Computed values

Task: estimate the SevenNet-l3i5 (machine-learned potential) result for La<sub>2</sub>OS<sub>2</sub> in Cmc2<sub>1</sub>.
Answer: lowest optical phonon frequency at Γ (imaginary shown as negative) 66.90 cm^-1

Task: estimate the PBEsol result for Sc<sub>2</sub>HfGe<sub>2</sub> in P4/mbm.
Answer: lowest optical phonon frequency at Γ (imaginary shown as negative) 84.27 cm^-1

Q: What does MACE-MPA-0 (machine-learned potential) give for Fe3Co2 in I4/mmm?
A: The lowest optical phonon frequency at Γ (imaginary shown as negative) is 160.8 cm^-1.

Q: What does PET-OMat-S (machine-learned potential) give for Y<sub>2</sub>NiAl<sub>4</sub>Si<sub>2</sub> in I4/mmm?
A: The lowest optical phonon frequency at Γ (imaginary shown as negative) is 92.83 cm^-1.

Task: estimate the PBEsol result for ordered ScTa<sub>0.5</sub>Nb<sub>0.5</sub>Ge in P-4m2.
Answer: lowest optical phonon frequency at Γ (imaginary shown as negative) 123.9 cm^-1

Task: estimate the PBEsol result for LaCuNiGe<sub>2</sub> in P4/nmm.
Answer: lowest optical phonon frequency at Γ (imaginary shown as negative) 73.00 cm^-1

Q: What does PBEsol give for CaAu<sub>2</sub>GaAl in I-4m2?
A: The lowest optical phonon frequency at Γ (imaginary shown as negative) is 60.10 cm^-1.

Task: estimate the PBEsol result for CsKPdH<sub>4</sub> in I-4m2.
Answer: lowest optical phonon frequency at Γ (imaginary shown as negative) 43.65 cm^-1

Q: What does SevenNet-0 (machine-learned potential) give for Ta<sub>3</sub>V<sub>2</sub>Mo<sub>3</sub> in Immm?
A: The lowest optical phonon frequency at Γ (imaginary shown as negative) is 58.85 cm^-1.

Task: estimate the PET-OMat-S (machine-learned potential) result for Ag<sub>3</sub>TeS<sub>3</sub> in P2<sub>1</sub>/m.
Answer: lowest optical phonon frequency at Γ (imaginary shown as negative) 15.96 cm^-1

Task: estimate the SOGGA result for ZrPd<sub>3</sub> in I4/mmm.
Answer: lowest optical phonon frequency at Γ (imaginary shown as negative) 145.6 cm^-1

Task: estimate the PBEsol result for Cs5CuAs2 in R-3m.
Answer: lowest optical phonon frequency at Γ (imaginary shown as negative) 30.07 cm^-1

Task: estimate the PBEsol result for TiTaMoAl in P4mm.
Answer: lowest optical phonon frequency at Γ (imaginary shown as negative) 137.6 cm^-1

Task: estimate the PET-MAD-S 1.6 (machine-learned potential) result for HfZrNb2N4 in P3m1.
Answer: lowest optical phonon frequency at Γ (imaginary shown as negative) 105.8 cm^-1

Q: What does PBEsol give for Cu<sub>4</sub>GaTe<sub>5</sub> in R3m?
A: The lowest optical phonon frequency at Γ (imaginary shown as negative) is 23.09 cm^-1.

Task: estimate the PET-OMat-S (machine-learned potential) result for Cs<sub>2</sub>TaI<sub>6</sub> in Fm-3m.
Answer: lowest optical phonon frequency at Γ (imaginary shown as negative) 11.84 cm^-1

Task: estimate the PET-OMat-S (machine-learned potential) result for PdSnSe<sub>2</sub> in R-3m.
Answer: lowest optical phonon frequency at Γ (imaginary shown as negative) 77.21 cm^-1

Q: What does PET-MAD-S 1.6 (machine-learned potential) give for Mg<sub>2</sub>Pd<sub>3</sub>Sb in P-3m1?
A: The lowest optical phonon frequency at Γ (imaginary shown as negative) is 72.70 cm^-1.

Task: estimate the SevenNet-0 (machine-learned potential) result for MnFe2Pt2Ni in P4/mmm (remark: not the ground state).
Answer: lowest optical phonon frequency at Γ (imaginary shown as negative) 54.66 cm^-1

Q: What does PET-OMat-S (machine-learned potential) give for MgZn2S2Te in Imm2?
A: The lowest optical phonon frequency at Γ (imaginary shown as negative) is 56.50 cm^-1.

Task: estimate the MACE-MPA-0 (machine-learned potential) result for Mn<sub>2</sub>CrGeN in I4/mcm (remark: doubtful).
Answer: lowest optical phonon frequency at Γ (imaginary shown as negative) 58.85 cm^-1

Q: What does MACE-MPA-0 (machine-learned potential) give for CoPtNiAl in R3m?
A: The lowest optical phonon frequency at Γ (imaginary shown as negative) is 73.35 cm^-1.

Q: What does PBEsol give for Ra<sub>2</sub>AsI in R-3m?
A: The lowest optical phonon frequency at Γ (imaginary shown as negative) is 50.18 cm^-1.

Q: What does MACE-MPA-0 (machine-learned potential) give for Al<sub>2</sub>NP in R3m?
A: The lowest optical phonon frequency at Γ (imaginary shown as negative) is 157.8 cm^-1.

Task: estimate the MACE-MPA-0 (machine-learned potential) result for Ti<sub>5</sub>NbCo<sub>6</sub> in Immm.
Answer: lowest optical phonon frequency at Γ (imaginary shown as negative) 90.22 cm^-1

Q: What does PBEsol give for Ag<sub>3</sub>ZnIn<sub>8</sub> in Pm-3m?
A: The lowest optical phonon frequency at Γ (imaginary shown as negative) is 53.11 cm^-1.

Q: What does PBEsol give for Fe<sub>4</sub>Rh<sub>5</sub>Cu in P4/mmm?
A: The lowest optical phonon frequency at Γ (imaginary shown as negative) is 75.09 cm^-1.

Q: What does MACE-MPA-0 (machine-learned potential) give for IrCo4Al5 in P4/mmm?
A: The lowest optical phonon frequency at Γ (imaginary shown as negative) is 80.31 cm^-1.

Task: estimate the PBEsol result for HgAsP in R3m.
Answer: lowest optical phonon frequency at Γ (imaginary shown as negative) 19.54 cm^-1

Q: What does PBEsol give for NbRhCoGa in F-43m?
A: The lowest optical phonon frequency at Γ (imaginary shown as negative) is 165.2 cm^-1.

Task: estimate the SevenNet-l3i5 (machine-learned potential) result for WCo<sub>2</sub>Pt in I-4m2.
Answer: lowest optical phonon frequency at Γ (imaginary shown as negative) 63.33 cm^-1

Task: estimate the PET-MAD-S 1.6 (machine-learned potential) result for IrSnTe<sub>4</sub> in C2/m.
Answer: lowest optical phonon frequency at Γ (imaginary shown as negative) 53.89 cm^-1